Simulation summary

formula, system, method, remark, electronic energy of the quintet relative to the triplet [eV]
gaseous Cr(acac)3⁺, "triplet, cation of: tris(acetylacetonato)chromium", PBE0-D3(BJ)//ωB97X-D3(BJ), a ground state's spin is unsure, 0.14